Simulation summary

Q: What does r2SCAN+U give for Y2Mo2O7 (I41/a)?
A: The shear modulus G is 92 GPa and the modulus of elasticity is 239 GPa.

Task: estimate the HSE06 result for LiAl5Sb5I (Pmn21).
Answer: calculated smallest valence-to-conduction band separation at the same k-point 1.85 eV